Calculated properties

Compound; System; Theory; Remark; Result
gas-phase ion-pair formation e⁻ + Ru(EtCp)Et(CO)2 → Ru(EtCp)Et(CO)⁻ (rearranged) + CO⁺ + e⁻; -; ωB97M-V//ωB97X-D3(BJ); not checked against measurements; thermochemical threshold energy at 0 K 14.91 eV
the reaction Al(CH3)2(Cp)* → Al(CH3)(Cp)* + CH3* on Al/Ir-terminated IrAl(110); -; RPBE//rev-vdW-DF2; close to its periodic image, so may depend on the cell's size; "activation barrier from the adsorbed reactant 0.38 eV; energy of the transition state relative to the gas-phase reactant -0.81 eV"
atomic Cl adsorbed on Si(111), with one Cl on each top Si atom; adsorbate surface density 0.87 × 10¹⁸ m⁻²; RPBE-D3//r2SCAN+rVV10; "not checked against measurements; a bond of the surface opens"; "adsorption energy (negative if bound) -0.07 eV; adsorption energy (against half a free Cl2 molecule) 1.23 eV"
CH3CHCHC adsorbed on Al-terminated γ-TiAl(110); -; rev-vdW-DF2; this method missed its lab check; formation energy (against CH4(g) and H2(g)) 3.53 eV
bare NiSi(010), in the setting Pnma, whose b is the shortest axis; "surface Ni atom (bonded to 5 Si, and to Mo of the adsorbate; level with the adsorbate-free surface's top heavy atom) beside reacted Mo(CO)6 (split into C5MoO5 (on Ni and Si) and CO (on Ni)), coverage 0.89 per nm²"; RPBE ΔSCF on r2SCAN+rVV10 geometries; "its lab check passed, but had no case like this; the thin slab distorts; the surface is metastable, as it has a lower form; its calibration, in a metal, may not carry over; other products may be lower"; core-level Ni 2p3/2 binding energy (from the Fermi level, calibrated to one measured line) 852.76 eV
(10-10)-oriented β-phase Si3N4 with 3 F in place of each of 4.5 N atoms per nm² of its originally bare surface; reaction N(surface) + 3 HF(g) → 3 F(surface) + NH3(g), cell area 1.32 nm²; RPBE//r2SCAN+rVV10; "not checked against measurements; a rebuilt layer, which a real surface needn't reach"; "mean reaction energy (from zero up to this coverage) -5.39 eV; mean reaction energy (from 3.0 per nm² up to this coverage) -5.15 eV"
product adduct of the vapor-phase abstraction step AlH(CH3)2 + NH2 → AlH(CH2)(CH3) + NH3; total electron spin 1/2; PW6B95-D3(BJ)//ωB97X-D3(BJ); not checked against measurements; enthalpy at 298 K relative to the separated reactants -131.2 kJ/mol
bare TiN(100); reaction aniline → NHPh* + H* (by N-H scission, with the H going to the surface's N), 1.16 nm² cell; optB88-vdW//r2SCAN+rVV10; not checked against measurements; reaction energy (from the separated reactants to the adsorbed products) -0.57 eV
one Cr atom on a free-standing pristine PtS2 monolayer with the octahedral 1T structure; relaxed adsorption geometry; r2SCAN+rVV10; this method missed its lab check; distance from the sheet's mid-plane 2.57 Å
a-SiCN:H with 21 at.% H (modeled as Si46N32C26H28); one Ne atom, lowest-energy site in one cell, centered 2.35 Å from the nearest atom of the pristine glass, shortest contact Ne–H 2.38 Å; r2SCAN on r2SCAN+rVV10 geometries; "not checked against measurements; the glass is a bond-switching model"; solution energy (from the free gas, negative if bound) -0.01 eV
substitutional defect (CO)_Se in an unsupported 2H-WSe2 monolayer; -; r2SCAN+rVV10; not checked against measurements; formation energy when neutral (from graphite, O2 gas and solid Se) 0.87 eV
TiO2 (amorphous); reaction Ti-O + H2 → Ti-H + H-O of one molecule with one Ti-O bond, min. found across such bonds; rev-vdW-DF2 on r2SCAN+rVV10 geometries; "the same calculation in r2SCAN+rVV10 missed its lab check on reaction energies; a learned potential made the glass; the search is unsure in glasses with a metal; reducing the cations instead may be far more favourable; the attacked bond doesn't fully break"; reaction energy (from the free gas and the empty glass, negative if favourable) 0.50 eV
aqueous equilibrium [Ce(H2O)9]⁴⁺ + F⁻ ⇌ [CeF(H2O)7]³⁺ + 2 H2O; -; PBE0-D3(BJ)/SMD//B3LYP-D4 with no outer waters; "the same calculation in ωB97M-V/SMD missed its lab check; the method's mean absolute error on like measurements is 8.8 log units"; log10 of the binding constant at 25 °C 29.5
SiCl2OC(CH3)(CHC(CH3)(O)) on an IrSi(011) surface with an outermost Si layer (Miller indices for b < a < c); -; optB88-vdW//rev-vdW-DF2; "the same calculation in rev-vdW-DF2 missed its lab check; some starts fell apart, so it may be short-lived"; formation energy (against CH4(g), H2O(g), SiH4(g), HCl(g) and H2(g)) 0.22 eV
amorphous In-Zn oxide (In:Zn = 1:5); O atom (bonded to 5 Zn at 2.01 to 2.13 Å), defect-free, quenched sample 1; r2SCAN meta-GGA; "such values missed their lab check; a learned potential made the glass"; "quadrupole coupling C_Q of ¹⁷O -1.85 MHz; field-gradient asymmetry η 0.27"
gaseous [CuI]2; name: copper monoiodide dimer; r2SCAN-D4//ωB97X-D3(BJ); -; vertical ionization energy 8.32 eV